DFT results

compound; case; method; remark; O K-edge onset energy (σ = 0.25 Mb) [eV]; spectral centroid Ec of the oxygen K-edge absorption in the range 528 to 548 eV [eV]; oxygen K-edge absorption peak energy (1st of 3 peaks) [eV]; O K-edge NEXAFS peak energy (2nd peak out of 3) [eV]; O K-edge XANES peak position (peak 3 of 3) [eV]
low-density a-InGaZnO4 model with ρ = 4.75 g·cm⁻³; "O atom (of a hydroxyl; neighbours Zn at 2.02 Å (which has 4 O), Zn at 2.12 Å (4 O), In at 2.15 Å (5 O); H at 0.978 Å; 0.98 Å from the defect) at interstitial H (charge +1; as a hydroxyl; nearest metals Zn at 2.3 Å, Zn at 2.4 Å, In at 2.6 Å, Zn at 2.7 Å and Ga at 2.9 Å), convolved with a 1 eV broadening function, energies calibrated on the observed peak of ZnO"; r2SCAN with a full core hole; "such values missed their lab check; a learned potential made the glass"; 533.65; 539.53; 535.9; 539.1; 545.3